Calculated properties

| compound | space group | method | calculated VBM–CBM gap [eV] |
|---|---|---|---|
| Bi4CdTe7 | P-3m1 | HSE06 hybrid DFT | 0.88 |
| Cs2CaI2Br2 | I4/mmm | HSEsol | 5.14 |
| RbFeSe2 | C2/c | HSE06 hybrid DFT | 2.14 |
| Mg3BeSe4 | I-42m | HSE06 hybrid DFT | 3.72 |